DFT results

rev-vdW-DF2 run on solid Sc(C8H16B)(C5HMe4)2 (C8H16B has SMILES [BH2-]1C2CCCC1CCC2, C5HMe4 has SMILES Cc1c(C)c(C)[cH-]c1C), disordered molecular crystal modeled as ordered, space group P1̄, 4 formula units in the primitive cell finished: average Sc-C bond distance = 2.471 Å, average Sc-B bond distance = 2.577 Å, closest intermolecular C···H contact = 2.53 Å, shortest intermolecular H···H distance = 2.07 Å, shortest intermolecular C···C distance = 3.39 Å